| formula | symmetry | case | method | magnetization M [μ_B/atom] |
|---|---|---|---|---|
| Pt4Co4Ge | I4/mmm | - | DFT (PBEsol) | 0.82 |
| K2MoOCl5 | I4mm, #107 | -1% uniaxial strain along [100] | hybrid DFT (HSE06) | 0.11 |